Calculated properties

Calculations on L12 InAg3 with DFT-r2SCAN yield a density of states within about 0.2 eV of the Fermi level of 0.286 states/eV per atom and a mean Fermi velocity of 13.05 10⁵ m/s. Calculations on NiPtRu2 (space group P3m1, no. 156) with DFT-r2SCAN yield a density of states within about 0.2 eV of the Fermi level of 1.194 states/eV per atom and a mean Fermi velocity of 3.363 10⁵ m/s. Calculations on Al3Tl3Zr2 (space group P-4m2, no. 115) with DFT-PBE yield a density of states within about 0.2 eV of the Fermi level of 0.513 states/eV per atom. Calculations on Bi2TaScCl2 (space group P2/m, no. 10) (at 4 GPa) with r2SCAN+SOC yield a density of states within about 0.2 eV of the Fermi level of 0.496 states/eV per atom. With PBE+D3(BJ), we obtain for ReSTe (space group R3m, no. 160) a density of states within about 0.2 eV of the Fermi level of 0.740 states/eV per atom and a mean Fermi velocity of 3.250 10⁵ m/s. Calculations on Au3Ag3Sn2 (space group P-6m2) with DFT (LDA) (remark: doubtful) yield a density of states within about 0.2 eV of the Fermi level of 0.261 states/eV per atom. With PBEsol+SOC, we obtain for NaCl-type indium monophosphide a density of states within about 0.2 eV of the Fermi level of 0.558 states/eV per atom. Calculations on ZnPtMg2 (space group P4/mmm, no. 123) (at the lattice parameters of Li2PtZn) with DFT-PBEsol yield a density of states within about 0.2 eV of the Fermi level of 0.304 states/eV per atom. With DFT-PBEsol, we obtain for rutile-type iridium(IV) oxide ([001] axis strained uniaxially by -1%) a density of states within about 0.2 eV of the Fermi level of 0.469 states/eV per atom, an energy relative to the unstrained cell of 1.684 meV/atom and a uniaxial stress, positive in tension of -5.049 GPa. Calculations on AlGaNSb (space group P3m1, no. 156) (at the lattice parameters of GaAlNAs) with DFT (LDA) yield a density of states within about 0.2 eV of the Fermi level of 0.322 states/eV per atom and a mean Fermi velocity of 5.285 10⁵ m/s. Calculations on PtSi (space group P213) with MS2 yield a density of states within about 0.2 eV of the Fermi level of 0.222 states/eV per atom. With DFT-PBE, we obtain for ordered Mg0.375Cd0.625 (space group P3m1, no. 156) ([1-100] axis strained uniaxially by +3%) a density of states within about 0.2 eV of the Fermi level of 0.354 states/eV per atom. With LDA (VWN), we obtain for CoRhRuTa (space group Pmmm, no. 47) a density of states within about 0.2 eV of the Fermi level of 0.920 states/eV per atom and a mean Fermi velocity of 3.854 10⁵ m/s. With LDA (VWN), we obtain for a 2D sheet of cupric telluride a density of states within about 0.2 eV of the Fermi level of 0.320 states/eV per atom. Calculations on TiWS3Se (space group P3m1, no. 156) with DFT-PBE yield a density of states within about 0.2 eV of the Fermi level of 0.277 states/eV per atom. With DFT-PBEsol, we obtain for Al4IrPt3 (space group R3, no. 146) ([0001] axis strained uniaxially by +1%) a density of states within about 0.2 eV of the Fermi level of 0.462 states/eV per atom, an energy relative to the unstrained cell of 0.892 meV/atom and a uniaxial stress, positive in tension of 1.925 GPa.